Computed values

## Cu2MgSnTe4 (I-42m)
r2SCAN+rVV10 results
E_form: -0.36 eV/atom

## MnCo3Ga4 (I4/mmm)
r2SCAN meta-GGA results
E_form: -0.12 eV/atom

## potassium tetrachloroplumbate(II) (K2PbCl4) (Pbam)
r2SCAN meta-GGA results
E_form: -1.89 eV/atom

## KMgBr3 (P63/mmc)
r2SCAN+rVV10 results
E_form: -1.80 eV/atom

## AlTi2V2N3 (P6_3/mmc), spin-paired calculation
r2SCAN meta-GGA results
E_form: -1.41 eV/atom

## NdCBr (C2/m)
vdW-DF-cx results
E_form: -1.11 eV/atom

## Mg3Al (Pm-3m)
r2SCAN meta-GGA results
E_form: 0.01 eV/atom

## Cu2Sn (P6_3/mmc)
r2SCAN meta-GGA results
E_form: 0.22 eV/atom

## MnNi9Ga2 (P4/mmm)
r2SCAN meta-GGA results
E_form: -0.25 eV/atom

## BaCd (Cmcm), spin-paired calculation
r2SCAN meta-GGA results
E_form: -0.32 eV/atom

## Zr6Rh7Al16 (Fm-3m)
r2SCAN meta-GGA results
E_form: -0.90 eV/atom

## Cs2MnF5 (P4/mmm)
r2SCAN+U results
E_form: -3.01 eV/atom

## Ti2B3 (Cmcm)
r2SCAN meta-GGA results
E_form: -1.03 eV/atom

## Ta2ZnGa2Al3 (P-4m2)
r2SCAN meta-GGA results
E_form: -0.25 eV/atom

## Fe6Ge5 (C2/m)
r2SCAN meta-GGA results
E_form: 0.05 eV/atom

## AuGaO2 (P6_3/mmc)
r2SCAN meta-GGA results
E_form: -1.33 eV/atom

## Fe9O10 (P-1)
r2SCAN+U results
E_form: -1.48 eV/atom

## Hf2TiN2 (C2/m)
r2SCAN meta-GGA results
E_form: -1.61 eV/atom

## Mo4N3 (P6_3/mmc)
r2SCAN meta-GGA results
E_form: -0.43 eV/atom

## Mn5Ge (Cmmm), spin-paired calculation
r2SCAN meta-GGA results
E_form: 0.47 eV/atom

## Nd2OsSi2 (C2/m)
r2SCAN+rVV10 results
E_form: -0.75 eV/atom

## ordered Cs0.75Na0.25Pb (Cmcm)
r2SCAN meta-GGA results
E_form: -0.40 eV/atom

## V5GaC2 (Immm)
r2SCAN meta-GGA results
E_form: -0.48 eV/atom

## K2Li3GaO4 (Ibam)
r2SCAN meta-GGA results
E_form: -1.94 eV/atom

## Ba2RhGe (R3m)
r2SCAN meta-GGA results
E_form: -0.56 eV/atom

## marcasite chromium diantimonide
r2SCAN meta-GGA results
E_form: -0.08 eV/atom

## Ti3Tc2Sn (P-3m1)
r2SCAN meta-GGA results
E_form: -0.53 eV/atom

## yttrium pentaborate (YB5O9) (P2_1/c)
r2SCAN meta-GGA results
E_form: -2.83 eV/atom

## K2ZnO2 (Ibam)
r2SCAN meta-GGA results
E_form: -1.48 eV/atom

## potassium hexafluorophosphate (KPF6) (Fm-3m)
r2SCAN meta-GGA results
E_form: -2.99 eV/atom
experiment: KPF6 (phase not stated): formation enthalpy -2337 kJ/mol

## Ca2CdN (Cmcm)
r2SCAN meta-GGA results
E_form: -0.73 eV/atom

## ordered ScSe0.75S0.25 (Cmmm)
r2SCAN meta-GGA results
E_form: -1.89 eV/atom